Calculated properties

WC predicts that Cs2AuBr (space group P4/mmm) (on the lattice of Cs2AuCl) has a theoretical minimum direct band gap of 2.643 eV.

r2SCAN+rVV10 predicts that CuAu-ordered CuAlSe2 (space group P-4m2) (remark: doubtful) has a lowest optical-branch frequency at the BZ center (negative for an imaginary mode) of 49.71 cm-1.